With HSE06+D3(BJ), we obtain for S$_8$SnTa$_2$Ti (space group #2) a density of electronic states g(E) within roughly 0.4 eV on either side of the Fermi level of 0.344 states/eV per atom and a highest zone-center phonon frequency of the computed cell of 368.6 cm-1. Calculations on As$_4$In$_4$SZn (space group #160) with PET-OMat-S (machine-learned potential) yield a formation energy of -0.3 eV/atom. Calculations on As$_4$Ga$_4$MgSe (space group #160) (using the MgAl$_4$As$_4$Se cell parameters) with GGA-PBEsol yield a calculated smallest valence-to-conduction band gap at the same k-point of 0.310 eV. With DFT-LDA, we obtain for Al$_2$SiZr (space group #139) a formation energy of -0.5 eV/atom. With SevenNet-l3i5 (machine-learned potential), we obtain for B$_2$FeTi (space group #38) a formation energy of -0.7 eV/atom. With GGA-PBEsol, we obtain for TiRu2Al3 (space group P4/mmm) a density of electronic states g(E) within roughly 0.2 eV on either side of the Fermi level of 0.745 states/eV per atom, a shear modulus (VRH average) of 88.87 GPa, an E$_{VRH}$ of 226.3 GPa, a C$_{11}$ of 283.2 GPa, a C$_{12}$ of 99.70 GPa and a C$_{13}$ of 135.2 GPa. Calculations on B1 ScSe (biaxial ε$_∥$ = +1.5%, (110) plane) with optB88-vdW yield a calculated E$_g$ of 0.0 eV. Calculations on ILiPbSe (space group #160) with GGA-PBEsol yield a bulk modulus B of 30 GPa. Calculations on LiYTe2 (space group R3m) with HSE06+D3(BJ) yield a volume of 34 A^3/atom. Calculations on Ga$_2$MgSSeTe$_2$ (space group #1) with r2SCAN+rVV10 yield a volume of 28 A^3/atom. Calculations on RuSi$_2$ (space group #140) with TM yield a formation energy of -0.4 eV/atom. Measurements on RuSi2 (phase not stated) find a formation enthalpy of -16 kcal/mol (298 K). Calculations on Sr4SSe3 (space group Cmmm) with r²SCAN yield a lowest q = 0 optical phonon frequency ν$_{opt}$ (minus sign if imaginary) of 72.59 cm-1, an average high-frequency dielectric constant of 4.588 and a long-wavelength index of refraction (isotropic average) of 2.142. Calculations on IrMgMnZr (space group #216) with HSE yield a lowest q = 0 optical phonon frequency ν$_{opt}$ (minus sign if imaginary) of 118.0 cm-1. Calculations on Ga$_4$NbZr (space group #216) with HSE yield a volume of 16 A^3/atom. With WC, we obtain for Au$_3$RbS$_2$ (space group #164) (remark: doubtful) an effective mass of electrons of 0.39 mₑ. With HISS, we obtain for Se$_4$TeZn$_5$ (space group #160) a calculated E$_g$ of 1.8 eV. Calculations on ZrSe2I2 (space group C2/m) with rVV10 yield a directional harmonic mean hole mass ⟨1/m$_h$*⟩⁻¹ of 1.183 mₑ, a shear modulus (VRH average) of 10.56 GPa, an E$_{VRH}$ of 27.07 GPa and a VRH Poisson's ratio of 0.282. Calculations on Cu$_2$InO$_4$Y (space group #164) (m/n superlattice, m = 1, n = 1) with GGA-PBEsol yield a formation energy of -1.8 eV/atom. With r²SCAN, we obtain for KScC2O6 (space group R-3) a formation energy of -2.3 eV/atom. Calculations on Cu$_4$Zn$_5$ (space group #139) (16 GPa) with v2-sregTM yield a density of electronic states g(E) within roughly 0.2 eV on either side of the Fermi level of 0.206 states/eV per atom. Calculations on HfMg$_3$O$_8$Zn$_3$ (space group #12) with r²SCAN yield a lowest q = 0 optical phonon frequency ν$_{opt}$ (minus sign if imaginary) of 56.54 cm-1, an average high-frequency dielectric constant of 3.796 and a long-wavelength index of refraction (isotropic average) of 1.948. With GGA-PBEsol, we obtain for NiAs-type ScTe a C$_{13}$ of 64.85 GPa, a C$_{33}$ of 112.5 GPa, a C$_{44}$ of 68.41 GPa, a VRH Poisson's ratio of 0.275, a polycrystalline longitudinal sound velocity of 4.548 km s⁻¹ and an aggregate shear-wave velocity V$_S$ of 2.533 km s⁻¹. With HSE, we obtain for G-phase Al$_{12}$Mn a formation energy of 0.0 eV/atom. With HSE, we obtain for KAu (space group P-6m2) a volume of 40 A^3/atom. With AK13, we obtain for BeNaP (space group #129) a directional harmonic mean hole mass ⟨1/m$_h$*⟩⁻¹ of 0.524 mₑ. Calculations on Nb$_2$Ru$_3$Sc (space group #123) with DFT-LDA (remark: doubtful) yield a density of electronic states g(E) within roughly 0.2 eV on either side of the Fermi level of 0.728 states/eV per atom. Calculations on KAuS3 (space group C2/c) with mBEEF yield a volume of 30 A^3/atom. Calculations on CoW$_3$ (space group #223) with DFT-LDA (remark: doubtful) yield a volume of 14 A^3/atom. With HSE, we obtain for orthorhombic BiO$_4$V a calculated E$_g$ of 3.7 eV. With AM05, we obtain for Rb2AgZrOF5 (space group I4mm) a volume of 19 A^3/atom. With r²SCAN, we obtain for Cd$_3$Se$_2$Te (space group #156) (biaxial ε$_∥$ = +3%, (0001) plane) (remark: without LO-TO splitting) a highest phonon wavenumber at q = 0 (without LO–TO splitting) of 188 cm-1. With GGA-PBEsol, we obtain for GeSiTa$_2$Ti$_2$ (space group #99) (using the Zr$_2$Ti$_2$GeSi cell parameters) a calculated E$_g$ of 0.0 eV.